First-principles data

Cd2HgZn2S5 (R3m, No. 160) / DFT-PBE / hole conductivity effective mass (directional harmonic mean): 0.295 m_0 / arithmetic mean of the Voigt and Reuss shear moduli: 20.59 GPa / Hill Young's modulus E_H: 55.16 GPa / stiffness matrix element C11: 86.68 GPa / stiffness matrix element C12: 40.69 GPa
Hf2SnGeO8 (Pm, No. 6) / DFT (LDA) / hole conductivity effective mass (directional harmonic mean): 2.770 m_0
MgSiO3 (C2/m) / vdW-DF / hole conductivity effective mass (directional harmonic mean): 2.788 m_0
Mg4Cd2SSe2Te3 (Cm) / GLLB-SC (remark: doubtful) / hole conductivity effective mass (directional harmonic mean): 0.541 m_0
Li4Zn4As3P (P-43m, No. 215) / WC / hole conductivity effective mass (directional harmonic mean): 0.119 m_0
H4SnN2F2 (C2/m), sheet, 2 layers / vdW-DF-C09 (remark: doubtful) / hole conductivity effective mass (directional harmonic mean): 0.892 m_0
2H-PbI2, isolated sheet, 2 layers / r2SCAN+D3(BJ) / hole conductivity effective mass (directional harmonic mean): 2.460 m_0
Y2ScInF12 (I-42m, No. 121) / DFT-PBEsol (remark: doubtful) / hole conductivity effective mass (directional harmonic mean): 3.807 m_0
MoW3S8 (R3m, No. 160), isolated sheet, 1 layer / PBE+D3(BJ) / hole conductivity effective mass (directional harmonic mean): 0.456 m_0
NaLiTaNbO6 (R3, No. 146) / DFT-PBE / hole conductivity effective mass (directional harmonic mean): 2.983 m_0 / arithmetic mean of the Voigt and Reuss shear moduli: 57.05 GPa / Hill Young's modulus E_H: 144.5 GPa / stiffness matrix element C11: 188.4 GPa / stiffness matrix element C12: 51.39 GPa / stiffness matrix element C13: 60.62 GPa
TaPO5 (P4/nmm) / DFT-PBEsol (remark: doubtful) / hole conductivity effective mass (directional harmonic mean): 1.892 m_0
LaYScAlO6 (R3) / vdW-DF-C09 / hole conductivity effective mass (directional harmonic mean): 0.996 m_0